r2SCAN run on InB3N4(11-20) surface in P3m1, d_slab = 5.5 Å (remark: doubtful: the cells may differ in a second way, such as a distortion that only some of them made, so their differences needn't come from the stated change) finished: surface energy γ = -2.00 J m⁻²
HSE06 run on CsRbAuP in Amm2, S substituting for P (6-fold site), 1 in 8 finished: calculated largest energy gap near the Fermi level = 1.210 eV, calculated E_gap (HOMO-LUMO) = 0.000 eV
HSE06 run on Sr2PdAuIn4(010) surface in Amm2, d_slab = 4.6 Å (remark: doubtful: it includes the strain energy of another functional's geometry) finished: surface energy γ = 0.81 J m⁻²
LDA run on PuP in Fm-3m, As substituting for P, 1 in 16 finished: DOS within ~0.4 eV of EF = 2.945 states/eV per atom, spin polarisation near the Fermi level = 92.43 %, cell spin magnetic moment = 77.3 μB, maximum local spin moment = 4.426 μB
PBEsol run on plutonium diantimonide(110) surface in Cmce, d_slab = 8.6 Å finished: total magnetic moment per atom = 1.79 μ_B/atom
r2SCAN run on MgLa2Si2 in P4/mbm, Ce substituting for La (CeLa), 1 out of 12 finished: DOS within ~0.4 eV of EF = 0.456 states/eV per atom, spin polarisation near the Fermi level = 19.42 %, cell spin magnetic moment = 0.557 μB, maximum local spin moment = 0.741 μB
SevenNet-l3i5 (machine-learned potential) run on AcScO3 in R-3c, neutral O vacancy (VO), 40-atom supercell, referenced to the pure elements finished: E_f = 5.92 eV
r2SCAN run on BaLaRu2Ge2 in P4mm, neutral Ru-on-Ge antisite (RuGe) (site 1 of 2), cell size N_atoms = 24 (remark: doubtful: the average over energy may be far from the value at the Fermi level itself, and can even change the other way) finished: DOS within ~0.4 eV of EF = 0.671 states/eV per atom
PBEsol run on La2Ru2GeSi in P4mm, neutral Ru vacancy (VRu), cell size N_atoms = 24 finished: DOS within ~0.4 eV of EF = 0.737 states/eV per atom
EAM (force field) run on TaW5Mo4 in P4/mmm finished: single-crystal elastic constant C44 = 130.6 GPa, Poisson's ratio (Voigt–Reuss–Hill average) = 0.300, aggregate compressional wave velocity VP = 5.463 km s⁻¹, polycrystalline shear wave velocity = 2.918 km s⁻¹, Debye temperature from elastic constants = 384.6 K
PBEsol run on In3GaBP2As3 in C2 (remark: doubtful: it relaxed to a cell whose proportions differ from the given one's by over 8%) finished: mixing energy relative to In3Ga2P2As3 and In3B2P2As3 in the Imm2 structure = -14.48 meV atom⁻¹
SevenNet-0 (machine-learned potential) run on Mg2Zn3SSe4 in R3m, neutral Mg vacancy (VMg) (site 2 of 2), 40-atom supercell, referenced to the pure elements finished: E_f = 3.98 eV
rVV10 run on Ga6TeSe5 in P3m1, neutral Se vacancy (VSe) (site 3 of 5), 36-atom supercell, referenced to the pure elements finished: E_f = 2.82 eV
HISS+SOC run on La2Fe2Al2C(010) surface in C2/m, d_slab = 4.2 Å finished: WF = 3.19 eV
SCAN run on SnSiGe2 in Pmm2, neutral Ge vacancy (site 3 of 6), 32-atom cell finished: maximum local spin moment = 0.000 μB
SevenNet-l3i5 (machine-learned potential) run on Fe2PtAu in P4/mmm finished: GH = 71.41 GPa, Young's modulus (Voigt–Reuss–Hill average) = 196.3 GPa, single-crystal elastic constant C11 = 384.4 GPa, single-crystal elastic constant C12 = 166.0 GPa, single-crystal elastic constant C13 = 221.4 GPa, single-crystal elastic constant C33 = 366.7 GPa